## N_O point defect close to the interface of amorphous HfO2 on amorphous In2O3, depth in a-In2O3 = 2.3 Å, relative to interface 1
hybrid DFT (HSE06) results
remark: one site in one model; the glass itself may hold the carrier; includes a wider rearrangement of the stack; this method missed its lab check
transition level above valence band of amorphous In2O3 (+5/+4): 1.77 eV
transition level above valence band of amorphous In2O3 (+4/+2): 1.91 eV